At the DFT (PBEsol) level, Sb substituting for As (site 4 of 7) in In8PAs7 (Cm) (1 in 21) shows a calculated HOMO-LUMO gap of 0.000 eV.

According to HISS, a S-on-Cl substitution (S_Cl) in CsCdCl2Br (P4/mmm, no. 123) (1 in 12) has a calculated HOMO-LUMO gap of 2.681 eV, a total spin magnetic moment of the cell of 1 μB and a maximum local spin moment of 0.727 μB.